compound, case, theory, remark, result
clean AlN(10-10), "surface Al atom (bonded to 3 N, and to C of the adsorbate; level with the adsorbate-free surface's top heavy atom) beside intact adsorbed GaEt3, coverage 1.08 per nm²", r²SCAN on r²SCAN+rVV10 geometries, "at best metastable, as a reacted form is lower", "ground-state Bader charge of Al 2.39 e; QTAIM charge of Al in the presence of the core hole, including the hole's charge 2.57 e"
interstitial H in a non-crystalline In-Ga-Zn mixed oxide (In:Ga:Zn = 2:1:1 by moles of metal), "171-atom sample no. 6, Fermi level at the conduction band minimum, against ½H2", HISS, a learned potential made the glass; not checked against measurements, "formation energy E_f at the most favorable site for charge -1, with the -1 state restricted to the hydride 0.74 eV"
FeSi-type ruthenium monosilicide, interstitial Mn (Mn_i), DD-RSH-CAM, an unsure finite-size correction; a lower state may be missing; a charge may not be stable; this method missed its lab check on levels, zero-phonon line (ZPL) for hole capture at q = -1 0.24 eV
uncovered (110) face of tungsten, "adsorbed product of the step Et* → CH2=CH2* + H* (earlier: Et is adsorbed alone), coverage 0.88 per nm²", r²SCAN on r²SCAN+rVV10 geometries, the product may have lower forms, Φ_(surface+adsorbate) 4.40 eV
bare bixbyite In2O3(111), "etch step CF3I(g) → CF3 (on 1 O) + I (on 3 In) (CF3I breaking its C-I bond), 1.78 nm² cell", r²SCAN+rVV10, -, "calculated initial thin-slab band gap including surface states 1.39 eV; calculated Eg of the thin slab at the TS, surface states included 1.24 eV; calculated electronic gap of the thin slab model with surface-bound products, counting surface states 1.44 eV"
intermediate of the gas-phase protolysis TaI5 + (CH3)2NNH2 → Ta(CH3N(CH3)NH)I4 + HI, "singlet, whose only reacting bonds are the old H-N and the new Ta-N", PW6B95-D3(BJ)//ωB97X-D3(BJ), not checked against measurements, "H(298 K) − ΣH(free reactants, 298 K) -35.8 kJ mol⁻¹"
α-cristobalite SiO2(101) surface with 4.9 single silanol groups per nm², "band of the rock of CH3 bonded to N (mixed with the antisymmetric deformation of CH3 bonded to N; Si-N stretch of N bonded to two C and Si; the highest in wavenumber of 4 such; one mode per cell) at the reacting site after the step O-H* + SiMe2(NMe2)2 → O-SiMe(NMe2)2* + CH4, 1.6 nm² cell", GGA-PBEsol, not checked against measurements; the product may have lower forms, IIR per cell (E ⊥ surface) 3.7 km/mol
one Re atom on free-standing monolayer 1H-MoS2 with Re in place of one Mo, -, HSE06+rVV10 on r²SCAN+rVV10 geometries, the same calculation in r2SCAN+rVV10 missed its lab check, transition-state energy for penetration relative to the free atom -1.17 eV; energy of the penetration transition state referenced to the adatom on the pristine sheet 0.15 eV